Calculated properties

YMn8Fe4 [I4/mmm], neutral Fe-on-Mn antisite (14-fold site), 26-atom cell, from the pure elements by DFT-HSE06 (remark: doubtful: it includes the strain energy of another functional's geometry) → formation energy E_f -0.40 eV
barium scandium tantalum oxide Ba3Sc2TaO9 [P-3m1], neutral Ba_Sc, 30-site supercell, all Δμ = 0 relative to the elemental phases by DFT-r2SCAN → formation energy E_f 6.22 eV